Calculated properties

With DFT-r2SCAN, we obtain for Al4CaNi2Sc (Amm2) a unscreened plasma energy of free electrons of 4.06 eV, a least unscreened plasma energy over polarisations of 3.48 eV, a lowest plasmon of 14.57 eV, a sunlight absorbed by an opaque piece of 42 %, a daylight through a 10 nm film of 25 % and a width of hyperbolic range of 0.00 eV.